Calculated properties

compound; case; theory; remark; -1/-2 CTL relative to the In0.5Ga0.5As VBM [eV]
an As dangling bond (backed by one As, one Ga and one In) with added F near the interface of Al2O3 on As-terminated In0.5Ga0.5As(001); 0.9 Å into the In0.5Ga0.5As from interface 1, the upper As-terminated (001) face of In0.5Ga0.5As against Al2O3; TASK; "one site in one model; a lower structure may be missing; the passivant doesn't stay bonded at the defect; the defect moves or rebonds away from this site; the same calculation in HSE06 missed its lab check"; 0.26